formula, space group, system, functional, remark, mean strain normal to the load axis [%]
trigonal tellurium, No. 154, uniaxial [11-20] strain of -1.6%, DFT (PBEsol), -, 0.413
tetragonal rutile tin(IV) oxide, -, uniaxial [001] strain of -2%, DFT (PBEsol), -, 0.748
4H-SrMnO3, P63/mmc, +1.6% uniaxial strain along [1-100], DFT (PBEsol), not the ground state, -0.370
Al4P3Sb, No. 160, uniaxial [0001] strain of -2%, DFT (PBE), -, 0.425
LaErPAs, No. 160, uniaxial [0001] strain of +1%, DFT (PBE), -, -0.302
InGa2AlSb4, R3m, +1.5% uniaxial strain along [0001], r2SCAN meta-GGA, -, -0.292
copper indium aluminum oxide Cu2InAlO4, No. 164, uniaxial [1-100] strain of +1.2%, DFT (PBE), -, -0.306
indium gallium telluride InGa3Te4, No. 156, uniaxial [1-100] strain of +2%, PBE+D3(BJ), -, -0.514